When a gain peak (mostly the C-H stretch of CH3 bonded to C) in the infrared difference spectrum (after less before, reacting groups only, field normal to the surface, 20 cm-1 line width) of the step Pt(MeCp)Me3 → Pt(MeCp)Me2* + Me* on pristine Mo(110) slab (cell area 1.1 nm²) is calculated with r2SCAN+rVV10 (remark: not checked against measurements; other bonds also changed, which the equation doesn't show; the product may have lower forms), the per-cell gain in infrared absorption intensity, given as that of one equally tall line is 2.7 km/mol.

We ran r2SCAN+rVV10 on a gain peak (mostly the O-H stretch of hydrogen-bonded OH bonded to two Zn) in the infrared difference spectrum (after less before, reacting groups only, field normal to the surface, 20 cm-1 line width) of the step O-MoO2Cl* + H2O → O-MoO2(OH)* + HCl (earlier: MoO2Cl2 binds at O-H and loses Cl as HCl) on amorphous InGaZnO4 with 6.9 OH per nm² (1.2 nm² cell) (remark: not checked against measurements; one small patch, and a learned potential made the glass; the product may have lower forms) and found that its per-cell gain in infrared absorption intensity, given as that of one equally tall line is 1.8 km/mol.

We ran r2SCAN+rVV10 on a gain peak (mostly the bend of CH bonded to two C and Hf; the highest in wavenumber of 4 such) in the infrared difference spectrum (after less before, reacting groups only, field normal to the surface, 20 cm-1 line width) of the step O-H* + HfCp2Cl2 → O-Hf(C5H5)2Cl* + HCl on hydroxylated m-HfO₂(1̄11) (2.3 terminal OH and 2.3 μ-OH per nm²) (cell area 1.3 nm²) (remark: not checked against measurements; other bonds also changed, which the equation doesn't show; the product may have lower forms) and found that its per-cell gain in infrared absorption intensity, given as that of one equally tall line is 2.1 km/mol.

We ran r2SCAN+rVV10 on a gain peak (mostly the symmetric Si-H stretch of SiH3 bonded to Si) in the infrared difference spectrum (after less before, reacting groups only, field normal to the surface, 20 cm-1 line width) of the step Si2H6(g) → SiH3* + SiH3* (at two neighbouring top atoms (bare Si and bare Si)) on Si(111) covered with hydrogen except at the reacting site (cell area 1.2 nm²) (remark: not checked against measurements; the product may have lower forms) and found that its per-cell gain in infrared absorption intensity, given as that of one equally tall line is 35 km/mol.

When a gain peak (mostly the antisymmetric C-H stretch of CH3 bonded to N; the higher in wavenumber of 2 such) in the infrared difference spectrum (after less before, reacting groups only, field normal to the surface, 20 cm-1 line width) of the step Ti(NMe2)4 → Ti(NMe2)3* + NMe2* on bare Ru(0001) (1.0 nm² cell) is calculated with r2SCAN+rVV10 (remark: not checked against measurements; the product may have lower forms), the per-cell gain in infrared absorption intensity, given as that of one equally tall line is 8.8 km/mol.

When a gain peak (mostly the O-H stretch of weakly hydrogen-bonded OH bonded to Si) in the infrared difference spectrum (after less before, reacting groups only, field normal to the surface, 20 cm-1 line width) of the step O-HfBr3* + H2O → O-HfBr2(OH)* + HBr (earlier: HfBr4 binds at O-H and loses Br as HBr) on Q³ α-cristobalite SiO₂(101) surface (4.9 SiOH nm⁻²) (cell area 1.6 nm²) is calculated with r2SCAN+rVV10 (remark: not checked against measurements; the product may have lower forms), the per-cell gain in infrared absorption intensity, given as that of one equally tall line is 81 km/mol.

When a gain peak (mostly the symmetric N-H stretch of hydrogen-bonded NH2 bonded to Ru and Si) in the infrared difference spectrum (after less before, reacting groups only, field normal to the surface, 20 cm-1 line width) of the step Ru(dmbd)(CO)3 → Ru(dmbd)(CO)2* + CO (dmbd = 2,3-dimethylbutadiene) on β-Si₃N₄(0001) surface terminated with 6.0 NH₂ and 6.0 NH per nm² (cell area 1.5 nm²) is calculated with r2SCAN+rVV10 (remark: not checked against measurements; the product may have lower forms), the per-cell gain in infrared absorption intensity, given as that of one equally tall line is 11 km/mol.